With r2SCAN with HSE06 band edges, we obtain for interstitial H in brannerite-type MgV2O6 [C2/m] an unpaired-electron count n<sub>unp</sub> at a net charge of +1 of 0.00 and an unpaired-electron count n<sub>unp</sub> at a net charge of 0 of 1.

Calculations on the (101) surface of OsPrPO [P4/nmm, No. 129] (outermost layer P, subsurface OsO) with DFT-r2SCAN yield an outward shift δz of outer P atoms with respect to mid-slab of -0.09 Å.